Computed values

orthorhombic Ga3In2P2As3 in #44 by r²SCAN → length of lattice vector a 4.054 Å, cell parameter along the b axis 4.074 Å, c-axis lattice parameter 28.93 Å, ρ 5.044 g/cm^3, mean distance to the closest neighbouring atom 2.456 Å
orthorhombic SnGa2Sr3Si in #44 by r²SCAN → length of lattice vector a 4.315 Å, cell parameter along the b axis 4.860 Å, c-axis lattice parameter 19.33 Å, ρ 4.499 g/cm^3, mean distance to the closest neighbouring atom 2.880 Å, d_min(Sn–first shell) 2.665 Å
rhombohedral Zn3CaBa2O3S3 in #146, (0001) in-plane biaxial strain of -4.5% by r²SCAN → length of lattice vector a 6.507 Å, c-axis lattice parameter 18.52 Å, ρ 4.805 g/cm^3, mean distance to the closest neighbouring atom 2.132 Å, d_min(Ba–first shell) 2.478 Å, largest Ba–ligand distance in the first coordination shell 2.484 Å
orthorhombic GaFe5 in #65 by r²SCAN → length of lattice vector a 3.981 Å, cell parameter along the b axis 11.90 Å, c-axis lattice parameter 3.066 Å, ρ 7.978 g/cm^3, mean distance to the closest neighbouring atom 2.489 Å, d_min(Ga–first shell) 2.512 Å